Calculated properties

crystal & space group & system & theory & result \\
\hline
Hf4O4TeS3 & I4mm & - & LDA & hole mass (harmonic mean over directions) 0.462 m_e \\
CBr$_{2}$Se$_{4}$ & Pna2$_{1}$, no. 33 & ε_[010] = -1.5%, uniaxial & HSE06+D3 & longest distance from C to its first shell of neighbours 1.849 Å; mean transverse strain 0.358 % \\
Al$_{4}$NiCoRh$_{2}$ & P4mm, no. 99 & - & HSE06 & volume 12.5 Å³/atom \\
AlPdGd & P$\bar{6}$2m, no. 189 & - & MACE-MPA-0 (machine-learned potential) & elastic constant C44 49.93 GPa; Poisson's ratio (Hill average) 0.318; longitudinal speed of sound in a polycrystal 4.007 km/s; transverse speed of sound in a polycrystal 2.072 km/s; elastic Debye temperature 251.4 K \\
MnAgIn2Te4 & I-42m & -3% biaxial strain in the (001) plane & PET-OMat-S (machine-learned potential) & volume 34.6 Å³/atom \\
Cu$_{4}$Ni$_{3}$Rh & I4/mmm, no. 139 & - & r2SCAN & density of states within about 0.2 eV of the Fermi level 1.176 states/eV per atom; spin polarisation near the Fermi level -70.77 %; largest spin moment on one atom 0.720 μB \\
Mo$_{15}$Ta & Pm$\bar{3}$m, no. 221 & ε$_{biax}$ = +1.5% in the (001) plane, all other strains zero & PBEsol & density of states within about 0.4 eV of the Fermi level 0.622 states/eV per atom; mean in-plane stress, positive in tension 9.226 GPa \\
AgMgBa$_{6}$ & I4/mmm, no. 139 & - & PBEsol & density of states within about 0.2 eV of the Fermi level 1.312 states/eV per atom; shear modulus (Hill average) 8.53 GPa; Young's modulus (Hill average) 20.87 GPa; elastic constant C11 22.88 GPa; elastic constant C12 9.01 GPa; elastic constant C13 7.50 GPa \\
Si$_{2}$CN$_{4}$ & Aea2, no. 41 & - & r2SCAN & volume 13.2 Å³/atom \\
AgSe & I4/m, no. 87 & ε_[001] = -2.4%, uniaxial & r2SCAN & volume 24.7 Å³/atom \\
argyrodite-type Li$_{6}$PSe$_{5}$Cl & - & - & HSE06 & calculated band gap 2.28 eV \\
SnRuLa$_{3}$ & Pm$\bar{3}$m, no. 221 & - & PBEsol+DMFT & calculated band gap 0.00 eV \\